DFT results

W diffusion along the Σ9 (114)[1-10] symmetric tilt grain boundary in bcc Mo
functional: r²SCAN
remark: this method missed its lab check
segregation energy from its most stable site in bulk Mo (negative if bound): 0.00 eV